r²SCAN run on OsCaBa2N4 in Pmmn, #59, 189Os Mössbauer resonance finished: Os quadrupole coupling constant = -18.19 mm/s, EFG V_zz (Os) = -25.5 ×10²¹ V/m², quadrupole asymmetry parameter for osmium = 0.17
r²SCAN run on IrBiO4 in P21/c, #14 finished: EFG V_zz (Ir) = -9.65 ×10²¹ V/m², quadrupole asymmetry parameter for iridium = 0.83
r²SCAN with spin–orbit coupling run on ZnNi9Sc2 in P4/mmm, #123 finished: μ_orb of Sc (spins ∥ c) = -0.002 μB, orbital magnetic moment of scandium with spins along the a axis = -0.002 μB
r²SCAN+rVV10 with HSE06 band edges run on P-62m CaAgAs(10-10) on C2/m As2Te3(001) (remark: this method missed its lab check) finished: conduction band offset of CaAgAs with respect to As2Te3 = 0.13 eV
r²SCAN run on Pt3RuSr2Ge4 in P-4m2, #115 finished: EFG V_zz (Ru) = -1.47 ×10²¹ V/m²
r²SCAN run on GaAuCa4 in C2/c, #15, 197Au Mössbauer resonance finished: Au quadrupole splitting = 1.39 mm/s, EFG V_zz (Au) = 12.9 ×10²¹ V/m², quadrupole asymmetry parameter for gold = 0.36
r²SCAN with spin–orbit coupling run on MoW2Te4Se2 in P3m1, #156, conduction electrons (remark: The undoped crystal's own electrons and holes change the coefficient by 10 μV/K or more up to 10¹⁸ per cm³ at 300 K, up to 10¹⁹ at 600 K and up to 10²⁰ at 900 K, and the second set's often at heavier doping and lower temperature too. Those values hang on the gap, and on giving electrons and holes the same relaxation time. r2SCAN usually makes a gap too narrow. HSE06 gives these bands a gap of 0.38 eV) finished: highest power factor normalised by the relaxation time at 900 K with a Seebeck coefficient of magnitude no less than 100 microvolts per K = 13 ×10¹⁰ W/(m K² s)
r²SCAN run on Ga2PdIrCa in P4/nmm, #129 finished: modulus of the iridium nuclear quadrupole coupling e²Qq/h = 231 MHz, highest ν_NQR(Ir) = 116 MHz
r²SCAN with HSE06 band edges run on V3Ir/AlGaN2(10-10) interface (remark: this method failed its lab check) finished: Φ_Bn = 1.65 eV, Φ_Bp = 2.53 eV
r²SCAN with spin–orbit coupling run on Rh2MoO6 in P42/mnm, holes (remark: The undoped crystal's own electrons and holes change the coefficient by 10 μV/K or more up to 10²¹ per cm³ at 300 K, up to 10²¹ at 600 K and up to 10²¹ at 900 K, and the second set's often at heavier doping and lower temperature too. Those values, of which some even have their sign reversed, hang on the overlap, and on giving electrons and holes the same relaxation time. r2SCAN can close a real gap. HSE06 gives these bands a gap of 0.63 eV) finished: Seebeck coefficient at 600 K and a carrier concentration of 1e+18 cm⁻³ = -7 uV/K, Seebeck coefficient at 600 K and a carrier concentration of 1e+20 cm⁻³ = -4 uV/K
r²SCAN+U run on IrGaMnO6 in C2/c, #15 finished: EFG V_zz (Ir) = 9.45 ×10²¹ V/m², quadrupole asymmetry parameter for iridium = 0.92, modulus of the iridium nuclear quadrupole coupling e²Qq/h = 186 MHz, highest ν_NQR(Ir) = 105 MHz
r²SCAN with spin–orbit coupling run on GaCoPt2 in I4/mmm, #139 finished: MCA constant = -2.65 MJ/m³, anisotropy energy E_ani = -0.92 meV per magnetic atom
r²SCAN with spin–orbit coupling run on GaFe8Ta3 in P3m1, #156 finished: MCA constant = 1.62 MJ/m³, anisotropy energy E_ani = 0.20 meV per magnetic atom, magnetocrystalline anisotropy field μ₀H_A = 3.5 T, magnetic hardness parameter κ = 1.23, theoretical maximum energy product = 269 kJ/m³
r²SCAN run on V2TlCl6 in C2/m, #12 finished: magnon bandwidth = 58 meV, magnon stiffness constant D = 91 meV Å², exchange stiffness = 0.76 pJ/m
r²SCAN run on IrCo2Hf5 in I4/mcm, #140 finished: EFG V_zz (Ir) = -2.07 ×10²¹ V/m², quadrupole asymmetry parameter for iridium = 0.00
r²SCAN+U run on MoNaO2 in P2/c, #13 finished: modulus of the molybdenum nuclear quadrupole coupling e²Qq/h = 0.764 MHz, highest ν_NQR(Mo) = 0.211 MHz, EFG V_zz (O) = -1.50 ×10²¹ V/m², quadrupole asymmetry parameter for oxygen = 0.24, modulus of the oxygen nuclear quadrupole coupling e²Qq/h = 0.928 MHz, highest ν_NQR(O) = 0.275 MHz
r²SCAN with HSE06's shift run on non-crystalline In–Te (17 at.% In and 83 at.% Te) finished: calculated optical band gap E_g from the Tauc plot = 0.777 eV
r²SCAN+rVV10 with HSE06 band edges run on Pnma PbBr2(001) on P63/mmc WS2(0001) (remark: this method missed its lab check) finished: conduction band offset of PbBr2 with respect to WS2 = 0.44 eV
r²SCAN+rVV10 run on Cu2(OH)3Cl in P21/m, at 300 K finished: κ_L,a = 2.0 W m-1 K-1, c-axis lattice thermal conductivity = 4.5 W m-1 K-1
r²SCAN with spin–orbit coupling run on Rh3Ni2 in C2/m, #12 finished: orbital moment μ_L of Ni with magnetisation parallel to [3 0 −2] = 0.067 μB
GW (G0W0 from r²SCAN) run on Al2CuAgO4 in P-6m2, #187 finished: calculated minimum direct energy gap = 3.42 eV, calculated band gap including spin-orbit coupling = 2.31 eV, calculated SOC-corrected minimum direct gap = 3.37 eV
r²SCAN with spin–orbit coupling run on Ga3VTi4 in I4/mcm, #140 finished: MCA constant = -0.0084 MJ/m³, anisotropy energy E_ani = -0.0066 meV per magnetic atom
r²SCAN with spin–orbit coupling run on PtRuNi6 in P4/mmm, #123 finished: MCA constant = 3.40 MJ/m³, anisotropy energy E_ani = 0.29 meV per magnetic atom, magnetocrystalline anisotropy field μ₀H_A = 9.4 T, magnetic hardness parameter κ = 2.27, theoretical maximum energy product = 165 kJ/m³
r²SCAN run on AlMn6Ge in P4/mmm, #123 finished: Mn 3d partial density of states at the Fermi level per eV per Mn atom = 0.53, Al 3p partial density of states at the Fermi level per eV per Al atom = 0.15, Ge 4s partial density of states at the Fermi level per eV per Ge atom = 0.001, Ge 4p partial density of states at the Fermi level per eV per Ge atom = 0.10
DD-RSH-CAM run on MgB2C2 in Cmce, #64, H in an interstitial position finished: (1+/1-) transition level above the valence band = 1.31 eV, (1+/1-) transition level below the conduction band = 0.67 eV
r²SCAN with spin–orbit coupling run on CdC6O4Cl2·3H2O in C2/c, #15 (remark: The undoped crystal's own electrons and holes change the coefficient by 10 μV/K or more up to 10¹⁸ per cm³ at 900 K, and the second set's often at heavier doping and lower temperature too. Those values hang on the gap, and on giving electrons and holes the same relaxation time. r2SCAN usually makes a gap too narrow. HSE06 gives these bands a gap of 2.11 eV; The holes are so heavy that they may hop rather than move in bands, which the calculation assumes) finished: electrical conductivity per relaxation time σ/τ of the undoped material at 600 K = 1.5e-05 ×10¹⁸ per Ω m s
r²SCAN+rVV10 run on AuY2Te in Cmcm, #63 finished: EFG V_zz (Au) = 16.3 ×10²¹ V/m², quadrupole asymmetry parameter for gold = 0.57, modulus of the gold nuclear quadrupole coupling e²Qq/h = 215 MHz, highest ν_NQR(Au) = 113 MHz
r²SCAN run on Pt3AgAu2 in P-3m1, 197Au Mössbauer spectrum finished: Au quadrupole splitting = -0.30 mm/s, EFG V_zz (Au) = -2.84 ×10²¹ V/m², quadrupole asymmetry parameter for gold = 0.00
r²SCAN with HSE06 band edges run on orthorhombic-I hafnia in Pbca, #61, N on the O site, 8c site (0.13, 0.71, 0.37), most favorable growth conditions for this defect finished: E_form at the VBM (q = +3) = -2.50 eV, E_form at the VBM (q = +2) = -1.11 eV, E_form at the VBM (q = 0) = 2.25 eV, E_form at the VBM (q = -1) = 4.63 eV
r²SCAN+rVV10 with HSE06 band edges run on ZrNBr (zirconium nitride bromide) in R-3m, #166, vanadium on the Zr site, optimal growth conditions for forming the defect finished: defect formation energy with E_F halfway between the VBM and CBM = 1.10 eV
HSE06 run on non-crystalline GeO (atomic ratio Ge:O = 33.3:66.7), C on the O site, averaged over sites (remark: this method failed its lab check; a learned potential made the glass; only 1 of 6 sites gave a value) finished: effective correlation energy U_eff at q = +1 = 2.12 eV, effective correlation energy U_eff at q = -1 = 1.47 eV
r²SCAN with spin–orbit coupling run on IrRuMn2 in P4/mmm, #123 finished: MCA constant = -15.1 MJ/m³, anisotropy energy E_ani = -2.5 meV per magnetic atom